Computed values

- Zr8Si(100) (space group No. 139), top layer Zr, then 2 Zr: DFT (r2SCAN) E_surf 1.74 J/m^2
- Mn2NiO6(0001) (space group No. 162), top layer Ni, then 3 O and, on the other side, top layer 3 O, then 2 Mn: DFT (r2SCAN) mean specific surface energy 1.06 J/m^2, tensile surface stress averaged over both faces and all in-plane directions -1.1 N/m
- GaSrSbO(11-20) (space group No. 186), top layer GaSrSbO, then GaSrSbO: DFT (r2SCAN) isotropic surface stress f (tensile positive) -0.3 N/m
- BePd2(001) (space group No. 139), top layer Pd, then Be: DFT (r2SCAN) E_surf 1.63 J/m^2
- Zn2Si2As3P (space group No. 5), Zn-site Co: hybrid DFT (HSE06) acceptor level (0/-) above Ev 1.31 eV, acceptor level (0/-) below Ec 0.48 eV
- Cu2SiTe3 (space group No. 9), Si-on-Te antisite defect, 4a position with (x, y, z) = (0.38, 0.08, 0.13): r²SCAN+rVV10 with HSE06 band edges (remark: further charges may be stable) acceptor level (0/-) above Ev 0.03 eV, acceptor level (0/-) below Ec 0.84 eV, double acceptor level (-/2-) above Ev 0.11 eV, double acceptor level (-/2-) below Ec 0.76 eV
- Ba3NF3 (space group P21/m), La on Ba's site, site 2e at 0.08 0.25 0.37: hybrid DFT (HSE06) donor level (+/0) above Ev 2.26 eV, donor level (+/0) below Ec 0.01 eV
- CuAsCl (space group No. 166): r²SCAN+rVV10 relaxation strain of the exfoliated layer -0.4 %, d_interlayer (bulk) 10.62 Å, shortest interlayer contact distance d_min 3.61 Å
- Pd3P2S8 (space group No. 164), Pd-site vanadium, growth conditions most conducive to defect formation: r²SCAN+rVV10 with HSE06 band edges ΔEf(q = +3) with the Fermi energy at the VBM 1.01 eV, ΔEf(q = +2) with the Fermi energy at the VBM 0.13 eV, ΔEf(q = +1) with the Fermi energy at the VBM 0.11 eV, ΔEf(q = 0) with the Fermi energy at the VBM 1.58 eV, ΔEf(q = -1) with the Fermi energy at the VBM 3.97 eV
- Al2Ir2NiFeZr2(101) (space group No. 115), top layer half a plane of FeNi, then 2 Zr: DFT (r2SCAN) work function Φ 3.40 eV
- AgHg2BS4 (space group Pmn21), self-trapped electron: DFT (r2SCAN) (remark: no self-trapped carrier was found) E_trap 0.00 eV
- PdB2O4 (space group I-42d), interstitial H: DD-RSH-CAM donor level (+/0) above Ev 3.42 eV, donor level (+/0) below Ec 1.42 eV